Simulation summary

Within HSE06, a B-for-Ge substitution (B_Ge) in cubic Ge3P4 [P-43m] (substitution level 1/24) is found to have a theoretical widest gap near the Fermi level of 0.579 eV and a theoretical gap between filled and empty levels of 0.000 eV.
Within vdW-DF-C09, tetragonal BaNb4O6 [P4/mmm] is found to have a density of states within about 0.4 eV of the Fermi level of 0.274 states/eV per atom.